Calculated properties

Rh(B) Σ11 (113)/[11̄0] symmetric tilt grain boundary, fcc Rh host with B at the boundary, one impurity atom per 0.84 nm² by RPBE (remark: the same calculation in r2SCAN missed its lab check) -> solute binding energy at the most stable site relative to an interstitial site in bulk Rh, negative if bound -0.76 eV